First-principles data

| Crystal | Symmetry | System | Functional | Median phonon mean free path for heat conduction [nm] | Median phonon group velocity (heat-carrying modes) [km/s] | Median relaxation time of heat-carrying phonons [ps] |
|---|---|---|---|---|---|---|
| Zr3O | #155 | calculated at 300 K | r2SCAN | 44 | 2.9 | 17 |
| WSc2Ba3O9 | #164 | calculated at 300 K | r2SCAN | 24 | 2.9 | 9.0 |
| SnBa3O | #74 | calculated at 300 K | r2SCAN+rVV10 | 2.2 | 1.6 | 1.7 |
| Cr2PO4I | #14 | calculated at 600 K | r2SCAN+U | 2.4 | 2.0 | 1.7 |